Simulation summary

r²SCAN+rVV10 gives SrSn6 (space group R-3m) (no spin) a ΔEf of -0.23 eV per atom.
r2SCAN meta-GGA gives ScMo (space group P4/nmm, no. 129) a ΔEf of 0.02 eV per atom.
r2SCAN meta-GGA gives NiCuAg₃ (space group P3̄, no. 147) a crystallographic density Dx of 10.02 g cm⁻³, a signed distance to the hull of all other phases (positive above) of 21 meV atom⁻¹, an E_coh of 3.41 eV per atom and a density of states at the Fermi energy of 0.42 per eV per atom.
r²SCAN+rVV10 gives CuGe2Sb2 (space group R-3m) a ΔEf of 0.05 eV per atom.
r²SCAN+rVV10 predicts that BiSnTe (space group P3̄m1, no. 164) has a mean atomic volume of 34.2 Å³/atom.
r2SCAN meta-GGA gives Ba₆Zn₄N₃ (space group P3̄, no. 147) (no spin) a ΔEf of -0.43 eV per atom.
r²SCAN+U gives Li4Mn3V(PO4)4 (space group Pm) a crystallographic density Dx of 3.46 g cm⁻³ and a signed distance to the hull of all other phases (positive above) of 4 meV atom⁻¹.
r2SCAN meta-GGA predicts that the (011̄1) surface plane of Ni₂Cu (space group P3̄m1, no. 164) has a γ_surf of 1.92 J m-2.
HSE06 hybrid DFT predicts that HfV4O6 (space group Pnma) has a theoretical minimum vertical gap between the valence and conduction bands of 3.43 eV, a crystallographic density Dx of 6.63 g cm⁻³ and a signed distance to the hull of all other phases (positive above) of 31 meV atom⁻¹.
r²SCAN+U gives Cr4Ti5Si3O20 (space group P1) a signed distance to the hull of all other phases (positive above) of 30 meV atom⁻¹.
r2SCAN meta-GGA predicts that Be₄NiO₃ (space group P4̄m2, no. 115) has a magnetization M of 0.00 μB per atom.
r2SCAN meta-GGA gives Al₃MoO₆ (space group R3̄, no. 148) a crystallographic density Dx of 4.97 g cm⁻³ and an E_coh of 6.27 eV per atom.